First-principles data

crystal  symmetry  case  method  remark  result
RuTi  Pm-3m  Zr migration by the vacancy mechanism, starting from Zr on Ru's site and a vacancy of Ru, whose lowest pair has Zr moved to Ti's site  r²SCAN  a structure wasn't relaxed in its final electronic state  q_Bader(Zr) at the transition state 1.27 e; magnetic moment of Zr at the transition state 0.1 μB; defect relaxation volume in the saddle-point configuration 11.7 Å3; minimum Zr-Ru distance at the transition state 2.46 angstrom; minimum Zr-Ti distance at the transition state 2.72 angstrom
hydroxylated monoclinic ZrO2(-111), with 4.5 bridging OH per nm²  -  surface Zr atom (bonded to 6 O; 1.2 Å below the adsorbate-free surface's top heavy atom) beside the adsorbed product of the step O-H* + (O)2Zr(C5H5)(NMe2)* → (O)3Zr(C5H5)* + HNMe2 (earlier: ZrCp(NMe2)3 binds at O-H and loses NMe2 as HNMe2, then the grafted group loses NMe2 as HNMe2 to another O-H), coverage 0.75 per nm²  r2SCAN on r2SCAN+rVV10 geometries  the product may have lower forms  ground-state Bader charge of Zr 2.67 e; Bader charge on core-ionised Zr, counting the hole's positive charge 2.71 e
HfZrO4  Pc  La on Hf's site next to interstitial H, polar orthorhombic phase, Hf and Zr in alternate (001) planes, charge 0, atom: Zr with 7 O at 2.03 to 2.32 Å, 3.8 Å from the defect  r²SCAN  -  ground-state Bader charge of Zr 2.65 e; Zr Bader charge variation ΔQ with respect to the perfect lattice -0.02 e